HSE06+D3 predicts that BS (space group P-3m1) has a total magnetic moment per atom of 0.0 μB/atom.
r2SCAN gives Zn3Mn3GeReN8 (space group R3m) (remark: the magnetic order is undecided) a total magnetic moment per atom of 0.2 μB/atom.
r2SCAN gives LuNi$_{2}$O$_{4}$ (space group Fd$\bar{3}$m) a total magnetic moment per atom of 0.4 μB/atom.
r2SCAN predicts that Ti$_{2}$Ta$_{2}$AlC$_{3}$ MAX phase has a total magnetic moment per atom of 0.0 μB/atom.
r2SCAN predicts that Sc$_{4}$BiS$_{2}$ (space group Cmcm) has a total magnetic moment per atom of 0.0 μB/atom.
r2SCAN predicts that InTi$_{5}$N$_{4}$ (space group P$\bar{3}$m1) (remark: the magnetic order is undecided) has a total magnetic moment per atom of 0.0 μB/atom.
HSE06 predicts that CrWO$_{4}$ (space group P$\bar{4}$2$_{1}$m) has a total magnetic moment per atom of 0.0 μB/atom.
r2SCAN gives Cu$_{4}$Al$_{7}$TiS$_{16}$ (space group R$\bar{3}$m) a total magnetic moment per atom of 0.0 μB/atom.
r2SCAN gives CaAl2SiS6 (space group Cccm) a total magnetic moment per atom of 0.0 μB/atom.
HSE06 predicts that LaYO$_{3}$ (space group R$\bar{3}$) has a total magnetic moment per atom of 0.0 μB/atom.
r2SCAN+U predicts that MnPtRh2O6 (space group R3) has a total magnetic moment per atom of 0.0 μB/atom.
r2SCAN gives HfBeGe (space group P6$_{3}$/mmc) a total magnetic moment per atom of 0.0 μB/atom.
r2SCAN+rVV10 predicts that NaCuAl$_{2}$Te$_{4}$ (space group C2/m) has a total magnetic moment per atom of 0.0 μB/atom.
r2SCAN+U predicts that Cs$_{2}$Li$_{3}$VO$_{4}$ (space group Ibam) has a total magnetic moment per atom of 0.0 μB/atom.
r2SCAN gives Mg$_{3}$W$_{2}$Mo$_{3}$N$_{10}$ (space group Cmcm) (remark: the magnetic order is undecided) a total magnetic moment per atom of 0.0 μB/atom.
r2SCAN gives Y8P3S4 (space group C2/m) a total magnetic moment per atom of 0.0 μB/atom.